DFT results

Compound  Symmetry  Method  Result
intermetallic Sc5Mg2NiPd2  P4/mbm, tetragonal  DFT (r2SCAN)  mean Bader charge (Sc) 1.33 e; mean Bader charge (Mg) 0.63 e; mean Bader charge (Ni) -2.59 e; mean Bader charge (Pd) -2.65 e
potassium sodium magnesium antimonide KNaMg2Sb2  P4mm, tetragonal  r²SCAN+rVV10  mean Bader charge (K) 0.74 e; mean Bader charge (Na) 0.84 e; mean Bader charge (Mg) 1.54 e; mean Bader charge (Sb) -2.33 e